Computed values

* Sb2STe2 [R3m]: PET-OMat-S+D3(BJ) (machine-learned potential) volume 29 Å³ per atom
* TaCu3Se2S2 [Cmm2], (001) biaxial strain, ε = +1%: GGA-PBEsol volume 21 Å³ per atom